Computed values

We ran DFT-PBE on Y4SnCN2 [P3m1] and found that its density is 5.75 g/cm³, its energy above competing phases is 72 meV/atom, its cohesive energy is 5.88 eV/atom and its states at Fermi level is 0.24 per eV per atom.

When tetragonal BeGa2Mo [I4/mmm, no. 139] is calculated with DFT (r2SCAN), the density is 7.67 g/cm³, the energy above competing phases is 57 meV/atom, the cohesive energy is 3.95 eV/atom and the states at Fermi level is 0.07 per eV per atom.

We ran r2SCAN+U+rVV10 on hexagonal Br3CsV [P6_3/mmc, no. 194] and found that its density is 4.54 g/cm³ and its energy above competing phases is -68 meV/atom.

We ran rev-vdW-DF2 on K4H3Cl [Pm-3m] and found that its density is 1.56 g/cm³ and its energy above competing phases is 35 meV/atom.